DFT results

CuInP2S6-type monolayer of CuGaP2Se6 at the transition state of uniform reversal with its dipole like the polar form's, the polar form is taken with its dipole pointing up, in an applied vertical field D/ε0, positive upward, atoms held fixed by LDA (remark: not checked against measurements) => energy relative to its polar form at 2 V/nm 27.10 meV per 10-atom cell